DFT results

With transition-state theory on HSE06-D3(BJ)//r²SCAN+rVV10, we obtain for the reaction O-[C3H9Si]* + Mo(NtBu)2(NMe2)2 → O-Mo(NtBu)2(NMe2)* + [C3H9Si]NMe2 (Mo(NtBu)2(NMe2)2 = bis(tert-butylimido)bis(dimethylamido)molybdenum) at a full inhibitor layer of (dimethylamino)trimethylsilane (bound by SiMe3(NMe2) + H* → SiC3H9* + C2H7N; 2.8 per nm²) on amorphous SiO$_2$ with 4.1 OH per 100 Å² of surface (in-plane cell area 1.45 nm², pressure of the gas 10 Pa) (remark: not checked against measurements; from a constrained structure, not a true saddle; one patch of a glass that a learned potential made; the slab has a lower form; with estimated vibrations) a base-10 logarithm of the unimolecular rate constant from the adsorbed state in s⁻¹ at 250 °C of -17.5.

With optB88-vdW//rev-vdW-DF2, we obtain for TiI4* dissociation to TiI3* + I* on the (110) face of the γ phase of TiAl, Al-terminated (remark: this method puts whole depositions too far uphill; an adsorbed state has a lower form, perhaps behind a barrier) a Δ$_r$E for separately adsorbed species of -1.33 eV.

Calculations on gamma-Rh$_2$Zn$_{11}$ with rev-vdW-DF2 (remark: not checked against measurements) yield an enthalpy of formation at 298 K (harmonic approximation) of -0.237 eV atom⁻¹.

Calculations on the gas-phase reaction MgCp(NiPr2) → MgCp + NiPr2 with PBE0-D3(BJ) (remark: not checked against measurements) yield a DH_298 (bond dissociation enthalpy) of 280.5 kJ/mol and a ΔS of reaction at T = 298 K and p = 1 bar of 164 J/(mol K).

With B2GP-PLYP-D3(BJ)//ωB97X-D3(BJ), we obtain for the gas-phase dissociative ionization e⁻ + SeMe(SMe) → SeMe⁺ + SMe + 2 e⁻ (remark: not checked against measurements) a 0 K thermochemical threshold energy of 11.15 eV.

Calculations on dissociative electron ionisation of an isolated PBr$_2$ molecule into PBr⁺, atomic bromine and 2 outgoing electrons with PBE0-D3(BJ)//ωB97X-D3(BJ) (remark: not checked against measurements) yield a 0 K thermochemical threshold energy of 11.81 eV.

With r²SCAN+rVV10, we obtain for Sc- and F-doped o-HfO$_2$ (Pca2₁), Sc on 12.5% of cation sites and F on 6.25% of anion sites (stress-free, one SQS (Hf$_{28}$Sc$_4$O$_{60}$F$_4$), homogeneous switching, polar layers become spacers and spacers become polar) a mean anion travel with respect to the cation sublattice of 0.553 Å and a Z* of an anion averaged over its travel of -1.88 e.

With PBEsol on rescaled r²SCAN geometries, we obtain for an added oxygen atom in amorphous Ti$_{42}$Si$_8$N$_{50}$ (in one cell, at the most stable site, with nearby atoms Si 1.66, Ti 1.91, Ti 2.32 Å away, without zero-point energy) (remark: not checked against measurements; a learned potential made the glass) an incorporation energy per atom at the most stable site (triplet O$_2$ gas reference) of -4.23 eV.

Calculations on gaseous C3F6⁻ (doublet, anion of: hexafluoropropene) with ωB97X-D3(BJ) yield a shortest carbon–fluorine bond length of 1.351 Å, a length of the longest C–F bond of 1.406 Å, a shortest distance between two bonded carbon atoms of 1.444 Å and a longest C–C bond distance of 1.474 Å.

Calculations on titanium in an interstitial position in anosovite-type tantalum(V) nitride with r²SCAN with HSE06 band edges (remark: a lower state may be missing; a charge may not be stable; such peaks were too low in GaN) yield a luminescence peak if a centre of charge +3 captures a hole radiatively of 0.89 eV.

Calculations on Ta-decorated Σ5 (310)[001] symmetric tilt GB in face-centred cubic Rh (substitutional (Rh replaced), solute loading 4.38 atoms per nm²) with r²SCAN + Landauer transport (remark: this method missed its lab check on pure metals' clean boundaries; may not be converged) yield an excess specific resistance relative to the clean boundary of 0.154 fΩ m², an AR of 0.679 fΩ m², an electron reflection coefficient R (mean) of 61.6 % and a specific Landauer conductance (per unit area) of 0.9078 ×10¹⁵ S/m².

Calculations on the gas-phase reaction TeMePh → TeMe + Ph with CCSD(T)//PBE0-D3(BJ) (remark: not checked against measurements; spin-orbit coupling is treated only roughly) yield a DH_298 (bond dissociation enthalpy) of 266.9 kJ/mol.